crystal	space group	functional	result
Mn3SnC	Pm-3m	r²SCAN	shear modulus 62 GPa; Young's modulus 153 GPa
Mg2ZnO3	Immm	r²SCAN	density 4.75 g/cm³; cohesive energy 4.73 eV/atom